DFT results

Pb₃FeNb₂O₉ (P-3m1) / DFT-PBEsol (remark: doubtful) / average DOS within approximately ±0.4 eV of the Fermi level: 0.196 states/eV per atom / spin polarization P close to the Fermi level: -88.59 % / largest atomic spin magnetic moment: 3.595 Bohr magnetons
TaVCu6Zn4 (I4/mmm), +3.6% shear strain between [110] and [001] / HISS (remark: doubtful: it relaxed to a cell whose proportions differ from the given one's by over 8%) / average DOS within approximately ±0.4 eV of the Fermi level: 0.315 states/eV per atom / E_strain: 5.642 meV atom⁻¹ / shear stress component: 3.854 GPa
IrSn (Cmcm) / BEEF-vdW / average DOS within approximately ±0.4 eV of the Fermi level: 0.450 states/eV per atom
W2Ni (I4/mcm) / DFT-PBEsol / average DOS within approximately ±0.4 eV of the Fermi level: 0.918 states/eV per atom
Zr2Ta2SiGe (Imma), +1% biaxial strain in the (001) plane / DFT-PBEsol / average DOS within approximately ±0.4 eV of the Fermi level: 0.441 states/eV per atom / E_strain: 4.133 meV atom⁻¹ / ⟨σ_∥⟩ (tension positive): 3.538 GPa
TiTa₂Nb₃N₆ (P3m1) / DFT-PBEsol / average DOS within approximately ±0.4 eV of the Fermi level: 0.301 states/eV per atom / G_Hill: 219.3 GPa / Young's modulus E in the Hill approximation: 539.7 GPa / elastic stiffness constant C11: 605.3 GPa / elastic stiffness constant C12: 213.1 GPa / elastic stiffness constant C13: 139.9 GPa
ordered LaP₀.₅Sb₀.₅ (R-3m) / DFT-HSE06 / average DOS within approximately ±0.4 eV of the Fermi level: 0.105 states/eV per atom
Hf3V3C5N (P4/mmm) / DFT-PBEsol / average DOS within approximately ±0.4 eV of the Fermi level: 0.513 states/eV per atom / largest atomic spin magnetic moment: 0.175 Bohr magnetons
LaY₂Rh₃C₆ (C2) / SG4 / average DOS within approximately ±0.4 eV of the Fermi level: 0.222 states/eV per atom
CaAuLi (Cm) / optB86b-vdW / average DOS within approximately ±0.4 eV of the Fermi level: 0.483 states/eV per atom
BaMn2P2O (P4/mmm) / DFT-PBEsol / average DOS within approximately ±0.4 eV of the Fermi level: 0.675 states/eV per atom / G_Hill: 48.08 GPa / Young's modulus E in the Hill approximation: 117.8 GPa / maximum phonon frequency at Γ (simulation cell): 410.7 cm^-1 / largest atomic spin magnetic moment: 2.527 Bohr magnetons / Voigt-Reuss-Hill Poisson ratio ν_VRH: 0.226
Ta₂WZrSe₈ (P3m1) / rSCAN / average DOS within approximately ±0.4 eV of the Fermi level: 0.398 states/eV per atom